Cl-covered Si(001)-2×1 with rebonded SB steps, reaction Ge2H6(g) + Cl* → GeH3* + GeH3Cl(g) (exchange with a surface group; the two bonds swap partners) at a surface Si atom that is rebonded to a step, 4.73 nm² cell; r2SCAN+rVV10 (remark: other bonds change too; the product isn't quite the equation's); zero-point vibrational energy (ZPVE) correction to the reaction energy between separated reactants and separated products: -0.04 eV